When RhZn₂Ga intermetallic (space group P2₁/m, no. 11) is calculated with PET-OMAD-S (machine-learned potential), the formation energy is -0.39 eV per atom.

We ran BEEF-vdW on CdHg₄S₄Se (space group P1, no. 1) and found that its energy of mixing from CdHg4Se5 and CdHg4S5 in the I-4 structure is 2.901 meV/atom.

When BaIrSO (space group P21/m) is calculated with DFT-r2SCAN, the density of states within about 0.4 eV of the Fermi level is 0.357 states/eV per atom.

When a neutral La vacancy (V_La) in La₂PdZn₄Ga₃ intermetallic (space group P-4m2, no. 115) (pure-element reservoirs, 30-atom supercell) is calculated with DFT-r2SCAN, the formation energy is 4.20 eV.